| Compound | Symmetry | Case | Theory | Lowest optical phonon at the zone centre (negative if imaginary) [cm⁻¹] |
|---|---|---|---|---|
| TiSiC2 | P-4m2 | -2% uniaxial strain along [001] | PBEsol | 145.3 |